Simulation summary

F2 on Si(100)(2×1) with a single NH2 and a single H on each dimer, the NH2 groups aligned on one side of the row (coverage 0.85 per nm², reacted: split into 2 × F (on Si), 1 F-F bond opened) was studied in RPBE-D3//r2SCAN+rVV10 (remark: not checked against measurements), where its reactive adsorption energy relative to the gas-phase molecule (negative = exothermic) equals -7.54 eV.